Computed values

We ran HSE06 ΔSCF on r2SCAN+rVV10 geometries on a surface Al atom (bonded to 3 N, and to O of the adsorbate; 0.1 Å above the adsorbate-free surface's top heavy atom; one of 2 alike) beside reacted acetylacetone (enol) (split into C5H7O2 (on Al and N) and H (on N)) on bare AlN(10-10) (coverage 1.08 per nm²) (remark: its lab check passed, but had no case like this; other products may be lower) and found that its core-level Al 2p3/2 binding-energy shift (relative to the substrate's own line) is 0.51 eV.

When HCl on the α-cristobalite SiO2(101) facet with 4.9 Si–H bonds per nm² (molecular adsorbate, areal density 0.61 nm⁻²) is calculated with RPBE-D3//r2SCAN+rVV10 (remark: not checked against measurements), the adsorption energy (negative if bound) is -0.24 eV.

When the gas-phase reaction Al(CH3)2Br → Al(CH2)Br + CH4 is calculated with r2SCAN+rVV10//PBE0-D3(BJ) (remark: the same calculation in ωB97M-V missed its lab check on main-group barriers), the activation enthalpy at 298 K (one step) is 315.6 kJ/mol.

When the gas-phase ligand exchange Mo(CH2CHCH2)Cp(CO)2 + Si2H6 → MoHCp(CO)2 + CH2CHCH2SiH2SiH3 is calculated with PW6B95-D3(BJ)//ωB97X-D3(BJ) (remark: not checked against measurements), the reaction enthalpy at 298 K is 150.4 kJ/mol.

When Ti on Zr's site in ZrSiO4 in I41/amd is calculated with DD-RSH-CAM (remark: less sure for a partly filled d or f shell; the carriers may be the host's own; a charge may not be stable; this method missed its lab check), the transition level above valence band (-1/-2) is 6.94 eV and the transition level below conduction band (-1/-2) is 1.03 eV.

When the gas-phase reaction CoCp(CO) + SiH3OH → CoH(OSiH3)Cp(CO) (second reactant: a molecular model of a lone silanol, in its smallest model; surface modeled: silica) is calculated with ωB97M-V//ωB97X-D3(BJ) (remark: not checked against measurements), the activation enthalpy at 298 K (from separated reactants, singlet path) is 95.0 kJ/mol.

When the gas-phase reaction Zr(N(CH3)2)4 + SiH3OH → Zr(N(CH3)2)3(OSiH3) + HN(CH3)2 (second reactant: a molecular model of a lone silanol, in its smallest model; surface modeled: silica) is calculated with r2SCAN-D4//ωB97X-D3(BJ) (remark: not checked against measurements), the reaction enthalpy at 298 K is -96.8 kJ/mol.

When an unsupported (101) nanosheet comprising 3 cationic layers of t-Hf0.5Zr0.5O2 (P42/nmc) (indexed with a = 3.6 Å, b = 3.6 Å, c = 5.2 Å, alternating Hf/Zr layers, coverage of 4 H2O per 45 Å² surface cell on each side) is calculated with r2SCAN+rVV10 (remark: not checked against measurements; it may have no barrier to the lower form; sensitive to the arrangement of H; only metastable), the change from the bulk in the spacing between cation layers 1 and 2 (counted from the face with the higher vacuum level) is 1.7 % and the change from the bulk in the spacing between cation layers 2 and 3 (counted from the face with the higher vacuum level) is 1.8 %.

When one Rh atom on free-standing monolayer h-BN with a single N vacancy (where it lands from above) is calculated with r2SCAN+rVV10, the Bader charge of Rh is -0.76 e, the Hirshfeld moment of Rh is 0.00 μB, the net spin moment is 0 μB and the shortest Rh-B distance is 1.95 Å.

We ran r2SCAN+rVV10//rev-vdW-DF2 on the elementary step CNH2* + * → CNH* + H* on C54-TiSi2(111) with Si termination (remark: the same calculation in rev-vdW-DF2 missed its lab check) and found that its activation barrier from the adsorbed reactant is 1.06 eV.

We ran r2SCAN+rVV10 on a C atom (in CH3; bonded to 3 H, and to 3 Mo of the surface) of reacted HfCp2Me2 (split into C11H13Hf (on O) and CH3 (on Mo)) on Mo(110) slab with a p(2×1) array of O adatoms in threefold-coordinated hollows (½ monolayer) (surface coverage 0.89 nm⁻²) (remark: other products may be lower) and found that its shortest bond length C-H is 1.10 Å, its longest bond length C-H is 1.11 Å, its shortest bond length C-Mo (to the surface) is 2.30 Å, its longest bond length C-Mo (to the surface) is 2.62 Å and its height above the adsorbate-free surface's top heavy atom is 0.7 Å.

We ran harmonic transition-state theory on optB88-vdW//rev-vdW-DF2 on the reaction SiH3SiH2* → SiH3* + SiH2* on Si-terminated Mo5Si3(110) (remark: the same calculation in rev-vdW-DF2 missed its lab check on barriers) and found that its log10 of the forward rate constant in s⁻¹ (200 °C) is 5.0, its log10 of the forward rate constant in s⁻¹ (300 °C) is 6.1, its log10 of the forward rate constant in s⁻¹ (400 °C) is 6.9 and its log10 of the backward rate constant in s⁻¹ (300 °C, per site at unit coverages) is 1.5.

We ran ωB97M-V/SMD//B3LYP-D4 on the aqueous cleavage of the Si-H bond of SiH(SiH3)2-H (a cluster model of silicon) by HO2⁻ (keeping its O-O bond) (extra explicit waters: 3, etchant: 1 M, mechanism: associative) (remark: this method missed its lab check) and found that its Gibbs energy of the reactant complex relative to the separated reactants (25 °C) is 22.5 kJ/mol, its Gibbs energy of the first transition state relative to the separated reactants (Si-O forms, 25 °C) is 29.0 kJ/mol, its Gibbs energy of the intermediate relative to the separated reactants (adduct, 25 °C) is 20.8 kJ/mol, its Gibbs energy of the second transition state relative to the separated reactants (Si-H breaks and H transfer, 25 °C) is 75.7 kJ/mol and its Gibbs energy of the product complex relative to the separated reactants (25 °C) is -33.2 kJ/mol.

When an O atom (neighbours Ga at 1.91 Å (which has 4 O), In at 2.21 Å (4 O), In at 2.33 Å (6 O), In at 2.42 Å (6 O); 1.95 Å from the defect) at an O vacancy (charge +2; the missing O was bonded to 3 In and 1 Zn; nearest metals In at 2.2 Å, Zn at 2.3 Å, In at 2.4 Å, In at 2.6 Å and Ga at 3.1 Å) in amorphous InGaZnO4 (a-InGaZnO4) is calculated with LAK with a full core hole on r2SCAN geometries (remark: such values missed their lab check; a learned potential made the glass), the shift of the onset of the O K-edge absorption (relative to the same atom without the defect) is -0.03 eV and the shift of the centroid of the O K-edge absorption (relative to the same atom without the defect) is -0.38 eV.

When Sn on Si's site at the single Shockley stacking fault (3,1) on (0001) in SiC in P63mc (4H polytype, Zhdanov symbol read towards the Si-terminated face, charge state q = 0) is calculated with r2SCAN (VASP) (remark: not checked against measurements), the segregation energy (on the site nearest the fault plane, negative if bound, from the bulk's hexagonal site) is 0.045 eV and the segregation energy (on the lowest site near the fault, negative if bound, from the bulk's hexagonal site) is -0.007 eV.

We ran r2SCAN-D4/SMD//B3LYP-D4 on the Ge–Ge bond-breaking reaction of F⁻ with Ge(GeH3)(SiH3)(OH)-GeH3, a cluster model for SiGe, in water (explicit solvation by 3 extra waters, 1 molar etchant, direct channel, not via an adduct) (remark: this method missed its lab check; the change with temperature is unreliable; ωB97M-V's barriers for Ge and SiGe are far above those from measured etch rates) and found that its log10 of the Eyring rate per bond in s⁻¹ (80 °C, 1 mol/L of etchant) is -6.6.

We ran ωB97X-D3(BJ) on gaseous SiCpMe2⁺ (singlet, cation of: (cyclopentadienyl)dimethylsilicon) and found that its zero-point energy is 4.340 eV.

We ran r2SCAN+rVV10 on Si0.5Ge0.5(100), with OH on each dimer's Si and H on its Ge, on alternate sides of the row, after replacing 3.3 OH per nm² by F (1.23 nm² cell) (remark: one random arrangement of the alloy; this method missed its lab check on level shifts) and found that its shift of the vacuum level from the unmodified surface (against the potential deep in the slab) is 1.02 eV.

When GaAs (F-43m) with a substitutional silicon concentration of 1.4×10²¹ cm⁻³ (6.25% of the gallium sublattice) (neutral dopants arranged periodically, fixed undoped r2SCAN cell, without spin-orbit interaction) is calculated with HSE06 on r2SCAN geometries (remark: this method missed its lab check; the sampled k-points may miss some valleys), the rise of the absorption edge (undoped host with as many electrons in jellium) is 0.875 eV, the optical effective mass (undoped host with as many electrons in jellium) is 0.233 m_e and the unscreened plasma energy (undoped host with as many electrons in jellium) is 2.85 eV.

We ran optB88-vdW//rev-vdW-DF2 on the reaction Ta(N(CH3)2)5(g) + 2 SiH4(g) → TaSi2(s) + 5 CH3NCH2(g) + 13/2 H2(g) (remark: this method missed its lab check, putting depositions too far uphill) and found that its electronic reaction energy is 5.83 eV, its reaction free energy with each gas at 1 bar (200 °C) is -0.85 eV, its reaction free energy with each gas at 1 bar (300 °C) is -2.03 eV and its reaction free energy with each gas at 1 bar (400 °C) is -3.23 eV.

When the reaction Ru(EtCp)(NC4H4) → Ru(EtCp)* + NC4H4* (Ru(EtCp)(NC4H4) = (ethylcyclopentadienyl)(pyrrolyl)ruthenium) on clean Co(0001) surface (in-plane cell area 0.84 nm², pressure of the gas 10 Pa) is calculated with transition-state theory on optB88-vdW//r2SCAN+rVV10 (remark: r2SCAN+rVV10 missed its lab check on sticking probabilities; crowded by its periodic images; from a constrained structure, not a true saddle; the adsorbed molecule has a nearly broken bond; with estimated vibrations), the log10 of the rate constant of the reaction from the adsorbed state in s⁻¹ (250 °C) is 4.4.

We ran LAK on r2SCAN geometries on a Ga atom (neighbours O at 1.80, 1.83, 1.88 and 1.89 Å; nearest metal Ga at 3.07 Å; 4.41 Å from the defect) at an O vacancy holding one H (charge 0; as H on metal; the missing O was bonded to 3 Ga; nearest metals Ga at 1.6 Å, Ga at 1.7 Å, Ga at 1.9 Å, Zn at 3.2 Å and Ga at 3.3 Å) in amorphous gallium zinc oxide with an atomic Ga:Zn ratio of 5:1 (remark: not checked against measurements; a learned potential made the glass; the isotropic part lacks core polarization; this form is never the stable one in HSE06) and found that its isotropic ⁶⁹Ga hyperfine coupling is 194 MHz, its principal ⁶⁹Ga hyperfine value (smallest in size) is 186 MHz, its principal ⁶⁹Ga hyperfine value (middle in size) is 187 MHz and its principal ⁶⁹Ga hyperfine value (largest in size) is 211 MHz.

We ran r²SCAN on AlN in the flat-layer P6_3/mmc-type hexagonal structure (planarity imposed), 33.3% of cation sites occupied by Nd (zero external stress, random alloy modelled by one Al32Nd16N48 SQS) (remark: not checked against measurements) and found that its lattice constant a is 3.554 Å and its lattice constant c is 4.920 Å.

When ScRhGe in P-62m (r2SCAN structure) is calculated with r2SCAN+SOC + Boltzmann transport with a constant mean free path (remark: the same calculation in r2SCAN missed its lab check; the mean Hall coefficient's sign depends on the scattering that is assumed; so anisotropic that a polycrystal's value can lie far from the mean), the ordinary weak-field Hall coefficient at 295 K (negative if electron-like) (field along a) is 8.39 ×10⁻¹⁰ m³/C, the ordinary weak-field Hall coefficient at 295 K (negative if electron-like) (field along c) is -50.1 ×10⁻¹⁰ m³/C and the ordinary weak-field Hall coefficient at 295 K (negative if electron-like) (averaged over directions) is -11.1 ×10⁻¹⁰ m³/C.

When the reaction TiCl4 → TiCl4* (between the inhibitors) at a full inhibitor layer of bis(dimethylamino)dimethylsilane (bound by SiMe2(NMe2)2 → SiC6H17N2* + ½ H2; 1.9 per nm²) on clean Ru(0001) surface (in-plane cell area 1.57 nm², pressure of the gas 10 Pa) is calculated with transition-state theory on r2SCAN+rVV10 (remark: not checked against measurements; from a constrained structure, not a true saddle; the inhibitors move aside, over an unknown barrier; the top may be a constrained point on the way into the layer; with estimated vibrations), the log10 of the reaction probability per collision (250 °C) is 0.0.

When gaseous B(SiH3) (name: (silyl)boron) is calculated with ωB97X-D3(BJ) (remark: a structure keeps a stray imaginary mode), the zero-point energy is 0.643 eV and the highest harmonic wavenumber is 2240 cm-1.

We ran r2SCAN ΔSCF on r2SCAN+rVV10 geometries on an N atom (bonded to 2 Si and 2 Ni of the surface) of reacted NO (split into N (on Ni and Si) and O (on Si)) on clean NiSi(010) slab (Miller indices referred to the Pnma cell with b shortest) (surface coverage 0.89 nm⁻²) (remark: not checked against measurements; the thin slab distorts; the surface is metastable, as it has a lower form; other products may be lower) and found that its core-level N 1s binding-energy shift (relative to N bonded to 3 H in gaseous NH3, after adding the adsorbate-free surface's work function) is -4.25 eV, its initial-state part of the N 1s shift (relative to N bonded to 3 H in gaseous NH3, after adding the adsorbate-free surface's work function) is 1.12 eV and its final-state (screening) part of the N 1s shift (relative to N bonded to 3 H in gaseous NH3, after adding the adsorbate-free surface's work function) is -5.37 eV.

We ran transition-state theory on rev-vdW-DF2//r2SCAN+rVV10 on the reaction [C4H7O]* + Hf(MeCp)2Me(OMe) → Me* + [C4H7O]Hf(MeCp)2(OMe)* (Hf(MeCp)2Me(OMe) = methoxo(methyl)bis(methylcyclopentadienyl)hafnium) at a full inhibitor layer of butanal (bound by butanal → C4H7O* + ½ H2; 4.0 per nm²) on clean W(110) surface (in-plane cell area 1.48 nm², pressure of the gas 10 Pa) (remark: not checked against measurements; from a constrained structure, not a true saddle; with estimated vibrations) and found that its log10 of the rate constant of the reaction from the adsorbed state in s⁻¹ (250 °C) is -14.3.

When P on Y's site in YAl3N4 in Cm (an ordered alloy, with the pure elements as reservoirs) is calculated with HSE (remark: a hybrid suits this metal reservoir poorly; not checked against measurements), the formation energy with Fermi level in mid gap is 0.11 eV, the most stable charge with Fermi level in mid gap is 2 e, the formation energy with Fermi level at valence band top (charge +2) is -3.63 eV and the formation energy with Fermi level at valence band top (charge 0) is 3.39 eV.

When an interstitial Ru solute atom in organically modified silicate glass (SiCOH) with two methyl groups to every three Si (charge state +1, EF at midgap, averaged over the lowest-energy site of each cell) is calculated with HSE06 on r2SCAN geometries (remark: not checked against measurements; the glass is a bond-switching model), the solution energy (against a free Ru atom) is -1.21 eV.

When ZnO in the wurtzite structure with 4.17% of its O atoms removed without charge compensation (relaxed lattice, Zn48O46 simulation cell) is calculated with r2SCAN+rVV10, the mean Bader charge of Zn is 1.23 e and the mean Bader charge of O is -1.29 e.

We ran r²SCAN on Hf-substituted ZnO (P63mc, Zn-site dopant fraction 2.78%, dopant concentration 1.2×10²¹ cm⁻³) (neutral dopants arranged periodically, fixed undoped r2SCAN cell, without spin-orbit interaction) (remark: not checked against measurements) and found that its band velocity relative to the undoped band's (corrected for the array's band folding, at the Fermi surface) is 0.99, its spectral weight kept by the unfolded band (at the Fermi surface) is 98 %, its share of the band on Hf (at the Fermi surface) is 1.2 % and its share of the band on the replaced atom before doping (at the Fermi surface) is 1.2 %.